Simulation summary

1. α-cristobalite SiO2(101) with 4.9 single silanols per nm², reaction O-Al(iBu)2* + NH3 → O-Al(iBu)(NH2)* + isobutane (co-reactant's ligand exchange; following O-H* + Al(iBu)3 → O-Al(iBu)2* + isobutane; the grafted Al is bonded to one O and one OH of the surface), 1.63 nm² cell: HSE06-D3(BJ)//r2SCAN+rVV10 (remark: r2SCAN+rVV10 missed its lab check on barriers; a barrierless path may exist) activation barrier (from the adsorbed state) 0.98 eV, transition-state energy (relative to the separated reactants) -0.21 eV, reverse barrier (from the adsorbed products) 0.55 eV